Simulation summary

The reaction O-H* + Hf(MeCp)2Me(OMe) → O-Hf(MeCp)2Me* + MeOH (Hf(MeCp)2Me(OMe) = methoxo(methyl)bis(methylcyclopentadienyl)hafnium) at a full inhibitor layer of (dimethylamino)trimethylsilane (bound by SiMe3(NMe2) + H* → SiC3H9* + C2H7N; 2.8 per nm²) on a-SiO2 (4.1 OH/nm²) (1.45 nm² cell) was studied in HSE06-D3(BJ)//r2SCAN+rVV10 (remark: not checked against measurements; a spectator ligand has slipped on or left its metal; one patch of a glass that a learned potential made; the slab has a lower form), where its energy change of reaction from isolated reactants to adsorbed products equals 2.25 eV.
Within scalar-relativistic r2SCAN, an isolated pair of neutral Lu and Au atoms (lowest electronic state found) is found to have a relative energy E_rel of the second-lowest vs. the lowest electronic configuration found at 0.45 Å of 0.40 eV, a relative energy E_rel of the second-lowest vs. the lowest electronic configuration found at 0.5 Å of 0.79 eV, a relative energy E_rel of the second-lowest vs. the lowest electronic configuration found at 0.6 Å of 0.01 eV, a relative energy E_rel of the second-lowest vs. the lowest electronic configuration found at 0.8 Å of 0.78 eV, a relative energy E_rel of the second-lowest vs. the lowest electronic configuration found at 1.1 Å of 0.86 eV and a relative energy E_rel of the second-lowest vs. the lowest electronic configuration found at 1.2 Å of 0.52 eV.
Within DFT-r2SCAN, ZnO (P63mc) with Si on 1.39% of the Zn sites (5.9×10²⁰ cm⁻³) (periodic array of neutral dopants, at the undoped r2SCAN lattice, no spin-orbit coupling) (remark: not checked against measurements) is found to have a VBM energy of the doped crystal relative to the pristine VBM, after alignment at the host cores of -0.015 eV, a retained spectral weight at the valence band maximum (VBM) of 92 %, a Si-projected weight of the valence-band edge of 0.0 %, a doping-induced conduction band edge shift (aligned at the host cores) of -0.068 eV, a fraction of spectral weight preserved at the conduction band edge of 98 % and a Si character of the CBM of 0.5 %.
an isolated Ag adatom at the B-type step (triangular microfacet) on Cu(111) was studied in transition-state theory on r2SCAN+rVV10 (remark: this method missed its lab check on barriers), where its jump rate per path over the step edge to the lower terrace at 25 °C equals 34000 s⁻¹, its jump rate per path over the step edge to the lower terrace at 100 °C equals 1.1e+06 s⁻¹, its jump rate per path over the step edge to the lower terrace at 250 °C equals 6.2e+07 s⁻¹ and its jump rate per path over the step edge to the lower terrace at 400 °C equals 5.7e+08 s⁻¹.
An In atom (bonded to 5 O and 1 H; to 5 O without the defect; 2.03 Å from the defect) at an O vacancy holding one H (charge +1; as H on metal; the missing O was bonded to 3 In; nearest metals In at 2.0 Å, In at 2.1 Å, In at 2.3 Å, Zn at 3.1 Å and In at 3.1 Å) in amorphous-phase InGaZnO4 was studied in HSE06 on r2SCAN geometries (remark: such values missed their lab check, which had only other elements; a learned potential made the glass), where its C_Q(¹¹⁵In) equals -209 MHz.
Within DFT-HSE06, LaNiZn in P-62m, #189 (r2SCAN structure) is found to have a ballistic-limit conductance per cross-sectional area, current crossing the (0001) plane of 0.587 ×10¹⁵ S/m², a ballistic-limit conductance per cross-sectional area, current crossing the (10-10) plane of 0.384 ×10¹⁵ S/m², a ballistic-limit conductance per cross-sectional area, current crossing the (11-20) plane of 0.386 ×10¹⁵ S/m² and a ballistic-limit conductance per cross-sectional area, current crossing the (10-11) plane of 0.564 ×10¹⁵ S/m².
Within DFT-PBEsol, fluorine-doped TiO2 anatase (4 F in place of oxygen and 1 vacant titanium site in 8 formula units) (lowest arrangement found, stress-free, space group P2, the ideal anatase cell's axes a ≤ b, single domain at 0 K and fixed strain) (remark: the same calculation in r2SCAN+rVV10 missed its lab check) is found to have a secant permittivity along b between ±1 MV/cm of 57.7, an induced polarization ΔP_b at 1 MV/cm (E ∥ b, polarity with the weaker response) of 4.85 μC/cm2, an energy storage density at 1 MV/cm along b, in the stiffer direction of 2.36 J/cm³, a field-induced polarization at 1 MV/cm along b in the softer sense of 5.19 μC/cm2 and an energy storage density at 1 MV/cm along b, in the softer direction of 2.57 J/cm³.
Within ωB97M-V//r2SCAN+rVV10, TiCl4 adsorbed on the hydroxylated (1-102) surface of α-Al2O3 carrying 4.1 terminal and 4.1 bridging OH per nm² (coverage 0.82 per nm², intact) (remark: not checked against measurements; a bond of the surface opens) is found to have a binding energy to the surface (negative if bound) of -2.67 eV.
The reaction MoO2Cl2 → MoO2Cl* + Cl* at a full inhibitor layer of trimethoxy(propyl)silane (bound by Si(nPr)(OMe)3 + H* → SiC5H13O2* + CH4O; 2.5 per nm²) on a-HfO2 (6.7 OH/nm²) (1.19 nm² cell) was studied in optB88-vdW//r2SCAN+rVV10 (remark: not checked against measurements; in the adsorbed product the ligand only bridges to the surface; one patch of a glass that a learned potential made), where its energy change of reaction from isolated reactants to adsorbed products equals -1.11 eV.
Within r2SCAN+rVV10, 5L-MoSe2 in the AbA-BcB-AbA-BcB-AbA configuration (sites lettered from the bottom, anions in capitals) (remark: not checked against measurements) is found to have an avg. ESP at layer 5 atoms minus avg. ESP at layer 4 atoms (bottom-up numbering) of 38.3 mV and an areal density of electrons transferred upward from layer 4 to layer 5 of -1.42 ×10¹² cm⁻².
Within DFT-r2SCAN, an O atom (bonded to 3 In; 3.47 Å from the defect) at an O vacancy (charge 0; the missing O was bonded to 3 In; nearest metals In at 2.0 Å, Zn at 2.2 Å, In at 2.4 Å, In at 2.5 Å and In at 2.9 Å) in In-Ga-Zn oxide (amorphous, 5:1:3 metal atomic ratio) (remark: such values missed their lab check; a learned potential made the glass; the structure isn't a minimum in HSE06; it may ionize in a larger cell) is found to have a ¹⁷O quadrupolar coupling constant C_Q of 4.61 MHz and a quadrupolar asymmetry parameter η_Q of 0.25.
Within harmonic transition-state theory on optB88-vdW//rev-vdW-DF2, WBr5(a) + H(a) → WBr4(a) + HBr(a) on tetragonal WSi2(112) (Si-terminated) (remark: the same calculation in rev-vdW-DF2 missed its lab check on barriers) is found to have a log10 of the forward rate constant in site⁻¹ s⁻¹ at 200 °C and unit coverages of -6.0, a log10 of the forward rate constant in site⁻¹ s⁻¹ at 300 °C and unit coverages of -2.6 and a log10 of the forward rate constant in site⁻¹ s⁻¹ at 400 °C and unit coverages of -0.1.